Computed values

CsKS (space group P4/nmm, tetragonal), (100) slab, film thickness 10.1 Å / MVS / electron affinity: 0.37 eV
calcium nitride (Ca3N2) (space group C2/m, monoclinic), (100) slab, film thickness 19.4 Å / HSE12s / electron affinity: 1.69 eV
titanium diselenide (TiSe2), (001)-cut slab, thickness of about 8 Å, with substitution of the outermost Se by S / r2SCAN meta-GGA / electron affinity: 5.64 eV
ordered Ga0.5Al0.5N, (010)-cut slab, ca. 8 Å thick / HSE06 hybrid DFT / electron affinity: 2.37 eV
Na6OTe2 (space group P-3m1, trigonal), (10-10) slab, film thickness 17.6 Å / HSE06 hybrid DFT / electron affinity: 2.93 eV
SnGe5 (space group P21/m, monoclinic), (010) slab, 8.2 Å slab, dangling bonds saturated with H / r2SCAN meta-GGA / electron affinity: 3.44 eV
Na3Ba3AsSb2, (10-10)-cut slab, roughly 7 angstroms thick, using the ordered phase's crystallographic axes / mBEEF / electron affinity: 2.47 eV
Ca3VN3 (space group Cmcm, orthorhombic), (001) slab, film thickness 7.5 Å / r²SCAN+D3(BJ) / electron affinity: 2.81 eV
Mg5CdS6 (space group C2/m), (010) surface, 16.6 Å film / r2SCAN meta-GGA / electron affinity: 3.13 eV
KCuTe (space group P63/mmc), (11-20) surface, 6.6 Å film / r2SCAN meta-GGA / electron affinity: 2.20 eV
CdVO3 (space group Pnma, orthorhombic), (100) slab, film thickness 14.3 Å / r2SCAN meta-GGA / electron affinity: 3.50 eV
diindium pentatelluride(II), 2D slab, 1 monolayer / r²SCAN+D3(BJ) / electron affinity: 3.85 eV
cesium uranate (Cs2UO4) (space group I4/mmm, tetragonal), (100) slab, film thickness 10.9 Å / TASK / electron affinity: 1.65 eV
Bi2STeI2 (space group Pm, monoclinic), 2D slab, 3-layer-thick film / HISS+SOC (remark: doubtful) / electron affinity: 6.47 eV
BaTiV2O8 (space group C2/m, monoclinic), (110) slab, film thickness 14.1 Å / HISS+SOC / electron affinity: 3.34 eV
Mg2MnCl6, O atom occupying a Cl lattice site (O_Cl) (next to 1 Mg and 2 Mn) in a sheet, 1 out of 18 / GGA-PBEsol / electron affinity: 5.53 eV
Fr4TlBr5 (space group I4, tetragonal), (110) slab, film thickness 16.0 Å / MS0 / electron affinity: 0.84 eV
InAlSe3 (space group R3m), sheet, 2 layers / r²SCAN+D3(BJ) (remark: doubtful) / electron affinity: 6.46 eV
Li2CeN2 (space group P-3m1, trigonal), (10-11) slab, film thickness 8.0 Å / N12 / electron affinity: 1.86 eV
ZrSe2Cl2, F atom occupying a Cl lattice site (F_Cl) in a sheet, 8.33% F substitution / WC / electron affinity: 4.36 eV
indium niobate (InNbO4) (space group C2/m, monoclinic), (001) slab, film thickness 13.3 Å / HISS / electron affinity: 4.78 eV
ordered Mg0.4Zn0.6S0.8Se0.2 (space group Cm, monoclinic), (010) slab, film thickness 7.8 Å / r2SCAN meta-GGA / electron affinity: 3.13 eV
Cd3SSeTe (space group Imm2, orthorhombic), (100) slab, film thickness 8.7 Å / WC / electron affinity: 4.30 eV
Ba4N2HBr (space group R-3m), (11-20) surface, 8.0 Å film / HSE06 hybrid DFT / electron affinity: 1.05 eV